| formula | space group | method | result |
|---|---|---|---|
| NbRuSb | F4̄3m | HSE06+D3 | computed lowest direct bandgap 2.30 eV; density 9.47 g/cm³; ΔE vs. competing phases -180 meV atom⁻¹ |
| caesium hexafluorogermanate | Fm3̄m | r²SCAN, of the electrons alone, at long wavelengths | refraction index 1.420; optical birefringence 0.000 |
| K3GaF6 | Fm-3m | r2SCAN meta-GGA | ε∞ 1.95; frequency of the lowest Γ-point optical mode -91 1/cm; highest phonon frequency at Γ with the non-analytical term correction 565 1/cm |
| YAgZnP₂ | P3m1 | BEEF-vdW | E_form -0.67 eV atom⁻¹ |